| Crystal | System | Theory | Remark | Rise of the absorption edge (undoped host with as many electrons in rigid bands) [eV] | Optical effective mass (undoped host with as many electrons in rigid bands) [m_e] | Unscreened plasma energy (undoped host with as many electrons in rigid bands) [eV] |
|---|---|---|---|---|---|---|
| P-substituted InGaZnO₄ (R3m, 11.1% of the Zn sublattice, 1.4×10²¹ cm⁻³) | layered Ga/Zn ordering, periodically repeated neutral impurities of Cs symmetry, r2SCAN lattice of the pure host crystal, spin-orbit coupling not included | LAK on r²SCAN geometries | the same calculation in HSE06 missed its lab check; the host is distorted throughout the cell; another form is close in energy, and other methods may prefer it | 1.323 | 0.466 | 2.01 |